Ti2N [P42/mnm], dissolved Sc, rich limits set by the pure elements or spontaneous vacancies, ignoring other compounds; RPBE on r²SCAN geometries (remark: the same calculation in r2SCAN missed its lab check); equilibrium activation energy of diffusion by Ti vacancies, from its most stable site (Ti-rich): 5.62 eV; equilibrium activation energy of diffusion by Ti vacancies, from its most stable site (N-rich): 3.85 eV